Calculated properties

1. ZnO doped to 10^15.5 cm⁻³ with lithium, grown at 950 °C in 10^0 bar of hydrogen with the anion chemical potential a fraction 1 of the way from the anion-poor to the anion-rich limit, and subsequently annealed at 950 °C: our DFT code (r2SCAN) (remark: hydrogen from H2 or its compound with the anion, whichever gives it the lower chemical potential) EF at 300 K 0.265 eV, log₁₀ of the solubility C_sol in cm⁻³ 20.81, solute supersaturation Δμ -1.90 eV
2. Cl–Si(O)–CH2–Si–OH dimers at +1.2% strain: VASP (PBE, half hole) Si 2p XPS shift of the right-hand atom 0.82 eV